Computed values

- Sb2PoTe2 (R-3m): r2SCAN+rVV10 magnetization M 0.00 μB per atom
- LiFeAu2Al2 (P-3m1): r²SCAN mass per unit volume 9.40 g/cc, E_compound − E_competing phases 117 meV/atom, atomization energy per atom 3.73 eV per atom, DOS(EF) 0.33 per eV per atom
- MgW2N4 (R-3m): r²SCAN magnetization M 0.00 μB per atom
- Cs3Rb2Au5 (R-3m): r²SCAN magnetization M 0.00 μB per atom